r²SCAN on HSE06 geometries run on wurtzite aluminium nitride in P63mc, Hf-for-Al substitution, charge 0, spin 1/2, about Cs symmetry, nucleus: N with 4 Al at 1.87 to 1.90 Å, 3.55 Å from the atom with the most spin finished: quadrupole coupling eQVzz/h of ¹⁴N = 0.13 MHz, net spin on the atom (in its Voronoi cell) = 0.050 electrons